First-principles data

compound; space group; case; theory; remark; result; experiment
monoclinic Ge₅Si₉; C2; -; PBE; -; "shortest Si–neighbor distance in the first coordination shell 2.374 Å; largest Si–ligand distance in the first coordination shell 2.434 Å"; -
cubic HfSiO₄; F4̄3m; biaxial ε∥ = +1%, (111) plane; PBEsol; -; calculated band-gap energy 5.04 eV; unstrained HfSiO4 (amorphous): band gap 6.0 eV
tetragonal ordered Mg₀.₅Zn₀.₅Cl₂; P4̄m2; -; rev-vdW-DF2; doubtful; mh* (harmonic average over directions) 1.693 m_0; -
ZnSiO3; Ibam; -1% uniaxial strain along [010]; PBEsol; -; "largest O–ligand distance in the first coordination shell 1.633 Å; average Poisson strain 0.423 %"; -
BiInSe3; -; sheet; LDA; doubtful; ionization potential (IP) 5.93 eV; -
orthorhombic Co₃Pd₃In₂Sn₂; Pmm2; keeping the Co₃Pd₃In₂Bi₂ lattice; r2SCAN; -; "density of states within about 0.2 eV of the Fermi energy 0.565 states/eV per atom; spin polarization around the Fermi energy -28.75 %; maximum local spin moment 1.781 μ_B"; -
cubic BaSrNb₂O₆; Fm3̄m; biaxial ε∥ = -1.5%, (001) plane; MACE-MPA-0 (machine-learned potential); -; "E_strained − E_unstrained 7.109 meV/atom; avg. in-plane stress (+ = tension) -5.675 GPa"; -
Cr7PbO12; R-3; -; PBE+U; -; ΔEf -2.09 eV per atom; -
cubic KF; Fm3̄m; [111] axis strained by +1.5%, remaining dimensions unchanged; PBEsol; -; "average nearest-neighbour interatomic distance 2.668 Å; shortest F–neighbor distance in the first coordination shell 2.668 Å; largest F–ligand distance in the first coordination shell 2.668 Å"; -
trigonal CoBr₂; P3̄m1; -; rev-vdW-DF2; -; bulk modulus B0 23 GPa; bulk modulus 24.9 GPa
Ti4VCN4; Immm; +1.6% biaxial strain in the (001) plane; revPBE; -; density of states within about 0.2 eV of the Fermi energy 0.502 states/eV per atom; -
tetragonal ReMoO₆; P4/mmm; -2% [100] uniaxial strain; PBEsol; -; average volume per atom 13.1 Å3/atom; -
tetragonal Pb₄SnS₃Te₂; I4mm; biaxially strained by +3% in the (001) plane, cell otherwise fixed; LDA; -; "E_strained − E_unstrained 20.07 meV/atom; avg. in-plane stress (+ = tension) 3.621 GPa"; -
trigonal MoTaS₂Se₂; P3m1; -; PBE+D3(BJ); -; "theoretical density 7.160 g/cc; average nearest-neighbour interatomic distance 2.486 Å; unit-cell parameter a 3.291 Å; c-axis lattice parameter 24.68 Å; mean Ta-site bond distance (CN = 6) 2.490 Å"; -
TaMoN2; P-6m2; -; MACE-MPA-0 (machine-learned potential); -; average volume per atom 10.5 Å3/atom; -
monoclinic Dy₂Fe₁₅Co₂C; C2/m; -; PBE; -; "unit-cell parameter a 9.598 Å; unit-cell edge length b 8.527 Å; c-axis lattice parameter 6.379 Å; angle between the a and c axes of the conventional cell 99.30 deg"; -
rhombohedral Pb₇S₄Se₃; R3̄m; [0001] axis strained by +2.25%, remaining dimensions unchanged; PET-OMat-S (machine-learned potential); -; "E_strained − E_unstrained 2.942 meV/atom; uniaxial stress (tension positive) 1.498 GPa"; -
monoclinic SnPtTe₄; P2/m; -1% [010] uniaxial strain; rev-vdW-DF2; -; density of states within about 0.2 eV of the Fermi energy 0.362 states/eV per atom; -
rock salt TiN; Fm3̄m; -; LDA; -; "theoretical density 5.641 g/cc; average nearest-neighbour interatomic distance 2.088 Å; unit-cell parameter a 4.177 Å; mean Ti-site bond distance (CN = 6) 2.088 Å"; density 5.43 g/cm³ (theoretical density), a = 4.239 Å (cubic)
GaScAlInN4; Cm; -; GLLB-SC; -; conduction-band effective mass 0.22 m_0; -
cubic Fe₃Rh₂₀B₆; Fm3̄m; -; PBE; -; magnetic moment 0.37 μ_B/atom; -
rock salt LiBr; -; external pressure of 6 GPa; r2SCAN; -; "unit-cell parameter a 5.192 Å; theoretical density 4.122 g/cc; average nearest-neighbour interatomic distance 2.596 Å; shortest Li–neighbor distance in the first coordination shell 2.596 Å; largest Li–ligand distance in the first coordination shell 2.596 Å; volumetric strain -13.89 %"; LiBr (Fm-3m) at ambient pressure: a = 5.501 Å (298 K), density 3464 kg/m³, or 3.464 g/cm³ (298 K)
monoclinic GaAl₃PAs₃; Cm; +1.6% [010] uniaxial strain; PBE; -; average volume per atom 23.1 Å3/atom; -
RhCu; Pmma; -2.4% uniaxial strain along [010]; PBEsol; -; "density of states within about 0.2 eV of the Fermi energy 1.352 states/eV per atom; average vF 2.506 10⁵ m/s; spin polarization around the Fermi energy -5.68 %; maximum local spin moment 0.548 μ_B"; -